We ran DFT (PBEsol) on a lithium dopant on a hafnium site in Co2HfSi2 (No. 139) (1-in-5 replacement) and found that its density of states within about 0.4 eV of the Fermi level is 0.504 states/eV per atom.
We ran rev-vdW-DF2 on Ta substituting for Al (6-fold site) in Pt2Al3 (P-3m1) (1 in 18) and found that its density of states within about 0.4 eV of the Fermi level is 0.239 states/eV per atom.
We ran r2SCAN+D3(BJ) on a tantalum dopant on a zirconium site (next to 6 S) in Zr3S3Se2Te (No. 156) (1-in-12 replacement) and found that its density of states within about 0.4 eV of the Fermi level is 0.300 states/eV per atom.
When a neutral oxygen interstitial in Ti3Cu2O (No. 213) (calculated in a cell of 24 atoms) is calculated with vdW-DF3-opt1, the density of states within about 0.4 eV of the Fermi level is 0.849 states/eV per atom.
We ran r2SCAN+rVV10 on Ti substituting for W in D019 WCo3 (P63/mmc) (1 in 6) and found that its density of states within about 0.4 eV of the Fermi level is 0.571 states/eV per atom, its spin polarisation near the Fermi level is -10.09 %, its net spin moment of the cell is 8.181 μB and its largest spin moment on one atom is 0.691 μB.
When TiMnCu4In2 (No. 123) is calculated with r2SCAN meta-GGA, the density of states within about 0.4 eV of the Fermi level is 0.371 states/eV per atom, the spin polarisation near the Fermi level is 8.45 % and the largest spin moment on one atom is 3.956 μB.
We ran r2SCAN+D3(BJ) on a neutral vacant sulfur site (site 1 of 3) in ordered TiPtS1.5Se2.5 (No. 6) (calculated in a cell of 24 atoms) and found that its density of states within about 0.4 eV of the Fermi level is 0.349 states/eV per atom.
We ran SCAN+rVV10 on a beryllium dopant on a silicon site (12-fold site) in TiSi2 (titanium disilicide) (No. 15) (1-in-20 replacement) and found that its density of states within about 0.4 eV of the Fermi level is 0.249 states/eV per atom.
We ran rev-vdW-DF2 on a neutral vacant nitrogen site (next to 4 Hf, 1 Ti and 1 Zr) in ordered Hf0.375Zr0.375Ti0.25N (No. 8) (calculated in a cell of 48 atoms) and found that its density of states within about 0.4 eV of the Fermi level is 0.381 states/eV per atom.
We ran HSE06 hybrid DFT on a lead dopant on a silicon site (site 2 of 3) in a sheet of ordered Ge0.4Si0.6C (1-in-12 replacement) (remark: doubtful: this method may have relaxed the cell to another structure than the given one) and found that its density of states within about 0.4 eV of the Fermi level is 0.080 states/eV per atom.
When Cu3AgBi2O8 (P-1) is calculated with DFT (PBEsol), the density of states within about 0.4 eV of the Fermi level is 0.461 states/eV per atom, the spin polarisation near the Fermi level is 5.43 %, the largest spin moment on one atom is 0.145 μB and the energy of mixing from Cu2BiO4 and Ag2BiO4 in the I41/a structure is 4.998 meV/atom.
We ran OFR2 on Zr3AlN (Cmcm) and found that its density of states within about 0.4 eV of the Fermi level is 0.593 states/eV per atom.
When AuCuSi2 (No. 10) is calculated with vdW-DF2, the density of states within about 0.4 eV of the Fermi level is 0.153 states/eV per atom.
When Bi substituting for Sb (next to 2 Y and 4 Zr) in Y2ZrSb3 (I4/mmm) (1 in 15) is calculated with BEEF-vdW, the density of states within about 0.4 eV of the Fermi level is 0.408 states/eV per atom.
We ran DFT (PBEsol) on Heusler TiPd2Sn (No. 225) and found that its density of states within about 0.4 eV of the Fermi level is 0.682 states/eV per atom.
When a nitrogen dopant on an oxygen site (site 4 of 4) in MgTi2O4 (No. 160) (1-in-16 replacement) is calculated with DFT-LDA, the density of states within about 0.4 eV of the Fermi level is 0.444 states/eV per atom.
When a zirconium dopant on a titanium site in AgMnTiS4 (No. 74) (1-in-4 replacement) is calculated with HSE12 (remark: doubtful: it relaxed to a cell whose proportions differ from the given one's by over 8%), the density of states within about 0.4 eV of the Fermi level is 0.029 states/eV per atom, the net spin moment of the cell is 0.000 μB and the largest spin moment on one atom is 4.076 μB.
We ran N12 on NiCo2Se4 (No. 141) and found that its density of states within about 0.4 eV of the Fermi level is 0.544 states/eV per atom.
When Zr8Rh (No. 139) is calculated with r2SCAN+SOC, the density of states within about 0.4 eV of the Fermi level is 1.363 states/eV per atom.
We ran r2SCAN-L on a bismuth dopant on a phosphorus site in Nb5B2P (No. 69) (1-in-4 replacement) and found that its density of states within about 0.4 eV of the Fermi level is 0.308 states/eV per atom.
We ran vdW-DF2 on a copper dopant on a nickel site (site 2 of 7) in PtNi7Ge5Si3 (No. 6) (1-in-14 replacement) and found that its density of states within about 0.4 eV of the Fermi level is 0.324 states/eV per atom.
We ran DFT-LDA on PdP3 (palladium triphosphide) (No. 204) and found that its density of states within about 0.4 eV of the Fermi level is 0.396 states/eV per atom.
When Zr4Pd2Bi5Sb (No. 42) is calculated with DFT (PBEsol), the density of states within about 0.4 eV of the Fermi level is 0.596 states/eV per atom and the energy of mixing from Zr2PdSb3 and Zr2PdBi3 in the P-4m2 structure is 11.45 meV/atom.
When a neutral interstitial krypton atom in La3PtSi3 (No. 2) (calculated in a cell of 28 atoms) is calculated with SG4, the density of states within about 0.4 eV of the Fermi level is 0.625 states/eV per atom.
When a cadmium dopant on a magnesium site in Mg3Y3Cu2Ga (No. 189) (1-in-9 replacement) is calculated with r2SCAN+D3(BJ)-ATM, the density of states within about 0.4 eV of the Fermi level is 0.659 states/eV per atom.
When Co4PtNi3 (R3m) is calculated with r2SCAN meta-GGA, the density of states within about 0.4 eV of the Fermi level is 0.984 states/eV per atom, the spin polarisation near the Fermi level is -71.45 % and the largest spin moment on one atom is 2.002 μB.
When an antimony dopant on a hafnium site (site 2 of 2) in Hf2TaSnS8 (No. 156) (1-in-8 replacement) is calculated with rVV10, the density of states within about 0.4 eV of the Fermi level is 0.221 states/eV per atom.
We ran r2SCAN meta-GGA on Sc2AsTe (No. 12) and found that its density of states within about 0.4 eV of the Fermi level is 0.464 states/eV per atom.
When a neutral Sr-on-Ti antisite in Sr2TiTaO6 (Fm-3m) (40-atom cell) is calculated with DFT-LDA, the density of states within about 0.4 eV of the Fermi level is 0.115 states/eV per atom.
We ran HSE06 hybrid DFT on TaW2MoN4 (No. 187) and found that its density of states within about 0.4 eV of the Fermi level is 0.260 states/eV per atom.
We ran DFT (PBEsol) on a neutral vacant ruthenium site (14-fold site) in Ru3Ir2Cu2Al3 (No. 2) (calculated in a cell of 30 atoms) and found that its density of states within about 0.4 eV of the Fermi level is 0.859 states/eV per atom.
We ran r2SCAN+rVV10 on a niobium dopant on a molybdenum site in MoCu (No. 123) (1-in-16 replacement) and found that its density of states within about 0.4 eV of the Fermi level is 0.668 states/eV per atom.